Simulation summary

With r²SCAN, we obtain for barytocalcite barium calcium carbonate a Vzz at the Ba nucleus of 5.34 ×10²¹ V/m², an electric field gradient asymmetry η at the barium nucleus of 0.84, a magnitude of CQ(Ba) of 30.5 MHz, a highest zero-field quadrupole resonance frequency of the Ba nuclei of 16.9 MHz, a Vzz at the Ca nucleus of 1.00 ×10²¹ V/m² and an electric field gradient asymmetry η at the calcium nucleus of 0.34. With r²SCAN, we obtain for Ca2LaRh9 [R-3m] a Vzz at the Ca nucleus of 0.56 ×10²¹ V/m², an electric field gradient asymmetry η at the calcium nucleus of 0.00, a magnitude of CQ(Ca) of 0.551 MHz, a highest zero-field quadrupole resonance frequency of the Ca nuclei of 0.118 MHz, a Vzz at the La nucleus of 7.52 ×10²¹ V/m² and an electric field gradient asymmetry η at the lanthanum nucleus of 0.00. Calculations on C15H11BF2N2 [C2/c] with r²SCAN+rVV10 yield a Vzz at the B nucleus of 0.148 ×10²¹ V/m², an electric field gradient asymmetry η at the boron nucleus of 0.97, a magnitude of CQ(B) of 0.145 MHz, a highest zero-field quadrupole resonance frequency of the B nuclei of 0.083 MHz, a Vzz at the N nucleus of 3.75 ×10²¹ V/m² and an electric field gradient asymmetry η at the nitrogen nucleus of 0.30. With r²SCAN, we obtain for La2Pd4Ge3Sb [P-4m2] a Vzz at the La nucleus of 3.88 ×10²¹ V/m², an electric field gradient asymmetry η at the lanthanum nucleus of 0.29, a magnitude of CQ(La) of 19.3 MHz, a highest zero-field quadrupole resonance frequency of the La nuclei of 4.10 MHz, a Vzz at the Sb nucleus of -17.3 ×10²¹ V/m² and an electric field gradient asymmetry η at the antimony nucleus of 0.00. With r²SCAN+rVV10, we obtain for BaSrCuGa [R3m] a Vzz at the Ba nucleus of -5.08 ×10²¹ V/m², an electric field gradient asymmetry η at the barium nucleus of 0.00, a magnitude of CQ(Ba) of 29.0 MHz, a highest zero-field quadrupole resonance frequency of the Ba nuclei of 14.5 MHz, a Vzz at the Sr nucleus of 1.19 ×10²¹ V/m² and an electric field gradient asymmetry η at the strontium nucleus of 0.00. Calculations on AgSbS2 (silver antimony sulfide) [Fdd2] with r²SCAN yield a Vzz at the S nucleus of 8.61 ×10²¹ V/m², an electric field gradient asymmetry η at the sulfur nucleus of 0.68, a magnitude of CQ(S) of 14.5 MHz and a highest zero-field quadrupole resonance frequency of the S nuclei of 7.77 MHz. Calculations on Zr5Mn4Fe [P4/mmm] with r²SCAN yield a Vzz at the Fe nucleus of 0.35 ×10²¹ V/m² and an electric field gradient asymmetry η at the iron nucleus of 0.00. With r²SCAN, we obtain for BaAu4Ga2Al [R-3m] a Vzz at the Ba nucleus of -4.65 ×10²¹ V/m², an electric field gradient asymmetry η at the barium nucleus of 0.00, a magnitude of CQ(Ba) of 26.5 MHz, a highest zero-field quadrupole resonance frequency of the Ba nuclei of 13.3 MHz, a Vzz at the Ga nucleus of 7.35 ×10²¹ V/m² and an electric field gradient asymmetry η at the gallium nucleus of 0.00. Calculations on BaSc2Sb2 [I4/mmm] with r²SCAN+rVV10 yield a Vzz at the Ba nucleus of -3.46 ×10²¹ V/m², an electric field gradient asymmetry η at the barium nucleus of 0.00, a magnitude of CQ(Ba) of 19.8 MHz, a highest zero-field quadrupole resonance frequency of the Ba nuclei of 9.88 MHz, a Vzz at the Sc nucleus of 2.19 ×10²¹ V/m² and an electric field gradient asymmetry η at the scandium nucleus of 0.00. Calculations on CuMg14ZnO16 [Pmmm] with r²SCAN+U yield a Vzz at the Cu nucleus of 21.3 ×10²¹ V/m², an electric field gradient asymmetry η at the copper nucleus of 0.97, a magnitude of CQ(Cu) of 113 MHz, a highest zero-field quadrupole resonance frequency of the Cu nuclei of 64.8 MHz, a Vzz at the Zn nucleus of 3.21 ×10²¹ V/m² and an electric field gradient asymmetry η at the zinc nucleus of 0.18. With r²SCAN+rVV10, we obtain for Pb2AcUS6 [R3] a Vzz at the Ac nucleus of 12.6 ×10²¹ V/m² and an electric field gradient asymmetry η at the actinium nucleus of 0.00. With r²SCAN+rVV10, we obtain for Sr6AuP2N [P21/c] a Vzz at the P nucleus of 2.40 ×10²¹ V/m², an electric field gradient asymmetry η at the phosphorus nucleus of 0.23, a Vzz at the N nucleus of 1.53 ×10²¹ V/m², an electric field gradient asymmetry η at the nitrogen nucleus of 0.79, a magnitude of CQ(N) of 0.755 MHz and a highest zero-field quadrupole resonance frequency of the N nuclei of 0.716 MHz. Calculations on Ta3Ga2N [P4132] with r²SCAN yield a Vzz at the Ta nucleus of 26.4 ×10²¹ V/m², an electric field gradient asymmetry η at the tantalum nucleus of 0.65, a magnitude of CQ(Ta) of 2025 MHz, a highest zero-field quadrupole resonance frequency of the Ta nuclei of 415 MHz, a Vzz at the Ga nucleus of -4.42 ×10²¹ V/m² and an electric field gradient asymmetry η at the gallium nucleus of 0.00. With r²SCAN+rVV10, we obtain for K4Na2AsP [P-6m2] a Vzz at the As nucleus of 1.01 ×10²¹ V/m², an electric field gradient asymmetry η at the arsenic nucleus of 0.00, a magnitude of CQ(As) of 7.59 MHz, a highest zero-field quadrupole resonance frequency of the As nuclei of 3.79 MHz, a Vzz at the P nucleus of -0.149 ×10²¹ V/m² and an electric field gradient asymmetry η at the phosphorus nucleus of 0.00. With r²SCAN, we obtain for Ba2Mg12Ag5 [R-3m] a Vzz at the Ba nucleus of 4.55 ×10²¹ V/m², an electric field gradient asymmetry η at the barium nucleus of 0.00, a magnitude of CQ(Ba) of 25.9 MHz and a highest zero-field quadrupole resonance frequency of the Ba nuclei of 13.0 MHz. Calculations on PdSeO3 (palladium selenite) [P21/m] with r²SCAN+rVV10 yield a Vzz at the Se nucleus of -36.1 ×10²¹ V/m² and an electric field gradient asymmetry η at the selenium nucleus of 0.20. With r²SCAN, we obtain for MnNi4Pd [F-43m] a Vzz at the Mn nucleus of 0.00 ×10²¹ V/m², a Vzz at the Ni nucleus of 1.88 ×10²¹ V/m², an electric field gradient asymmetry η at the nickel nucleus of 0.00, a magnitude of CQ(Ni) of 7.35 MHz, a highest zero-field quadrupole resonance frequency of the Ni nuclei of 3.67 MHz and a Vzz at the Pd nucleus of 0.00 ×10²¹ V/m². With r²SCAN+rVV10, we obtain for C7H8N2S [P21/c] a Vzz at the S nucleus of 21.6 ×10²¹ V/m², an electric field gradient asymmetry η at the sulfur nucleus of 0.37, a magnitude of CQ(S) of 36.2 MHz and a highest zero-field quadrupole resonance frequency of the S nuclei of 18.5 MHz. Calculations on Sr4SbAs2 [I-42d] with r²SCAN+rVV10 yield a Vzz at the Sr nucleus of -2.68 ×10²¹ V/m², an electric field gradient asymmetry η at the strontium nucleus of 0.72, a magnitude of CQ(Sr) of 19.8 MHz, a highest zero-field quadrupole resonance frequency of the Sr nuclei of 3.15 MHz, a Vzz at the Sb nucleus of 4.98 ×10²¹ V/m² and an electric field gradient asymmetry η at the antimony nucleus of 0.00. Calculations on K2CdO2 [Pbcn] with r²SCAN yield a Vzz at the K nucleus of 4.02 ×10²¹ V/m², an electric field gradient asymmetry η at the potassium nucleus of 0.26, a magnitude of CQ(K) of 5.87 MHz, a highest zero-field quadrupole resonance frequency of the K nuclei of 2.97 MHz, a Vzz at the Cd nucleus of -12.5 ×10²¹ V/m² and an electric field gradient asymmetry η at the cadmium nucleus of 0.87. Calculations on Ag3SF [R3] with r²SCAN yield a Vzz at the F nucleus of -4.85 ×10²¹ V/m² and an electric field gradient asymmetry η at the fluorine nucleus of 0.00. With r²SCAN, we obtain for Sc5InGe2 [I4/mcm] a Vzz at the In nucleus of -1.03 ×10²¹ V/m², an electric field gradient asymmetry η at the indium nucleus of 0.00, a magnitude of CQ(In) of 19.2 MHz, a highest zero-field quadrupole resonance frequency of the In nuclei of 3.19 MHz, a Vzz at the Ge nucleus of 5.15 ×10²¹ V/m² and an electric field gradient asymmetry η at the germanium nucleus of 0.43. With r²SCAN+U, we obtain for BiCuIrO5 [P-1] a Vzz at the Bi nucleus of 14.0 ×10²¹ V/m², an electric field gradient asymmetry η at the bismuth nucleus of 0.56, a magnitude of CQ(Bi) of 143 MHz, a highest zero-field quadrupole resonance frequency of the Bi nuclei of 23.2 MHz, a Vzz at the Cu nucleus of -9.42 ×10²¹ V/m² and an electric field gradient asymmetry η at the copper nucleus of 0.28. With r²SCAN, we obtain for BaPtS3 [P63/mmc] a Vzz at the Ba nucleus of 14.6 ×10²¹ V/m², an electric field gradient asymmetry η at the barium nucleus of 0.00, a magnitude of CQ(Ba) of 83.1 MHz, a highest zero-field quadrupole resonance frequency of the Ba nuclei of 41.5 MHz, a Vzz at the S nucleus of -16.8 ×10²¹ V/m² and an electric field gradient asymmetry η at the sulfur nucleus of 0.04.